1. ClCuSe$_2$ (I2$_1$2$_1$2$_1$, no. 24): r²SCAN+rVV10 theoretical density 4.47 g/cc, energy relative to competing phases 94 meV atom⁻¹, atomization energy per atom 3.00 eV/atom
2. NbO$_5$P (P4$_2$/mbc, no. 135): r²SCAN theoretical density 3.37 g/cc, energy relative to competing phases 63 meV atom⁻¹, atomization energy per atom 6.06 eV/atom
3. H$_2$ILiSe (Pmma, no. 51): r²SCAN+rVV10 theoretical density 3.44 g/cc, energy relative to competing phases 22 meV atom⁻¹, atomization energy per atom 2.62 eV/atom
4. C$_2$Mg$_2$O$_3$Ti$_3$ (R$\bar{3}$m, no. 166): GGA-PBEsol theoretical density 4.52 g/cc, DOS at the Fermi level 0.20 per eV per atom
5. Ag$_2$S$_2$Sr (P$\bar{3}$m1, no. 164): r²SCAN theoretical density 5.47 g/cc, energy relative to competing phases 2 meV atom⁻¹, atomization energy per atom 3.75 eV/atom
6. AgCl$_6$Nb (C2, no. 5): r²SCAN+rVV10 theoretical density 3.31 g/cc, energy relative to competing phases 32 meV atom⁻¹, atomization energy per atom 3.55 eV/atom
7. RuSe$_2$ (Pnnm, no. 58): r²SCAN+rVV10 theoretical density 7.87 g/cc, energy relative to competing phases 21 meV atom⁻¹, atomization energy per atom 4.56 eV/atom; vs experimental value: RuSe2 (Pa-3): cohesive energy = 4.59 eV per atom (heats of formation); RuSe2 (pyrite, Pa-3): density = 8.25 g/cm³
8. C$_2$MgSeTi$_4$ (P$\bar{6}$m2, no. 187): r²SCAN theoretical density 4.55 g/cc, atomization energy per atom 5.64 eV/atom, DOS at the Fermi level 0.354 per eV per atom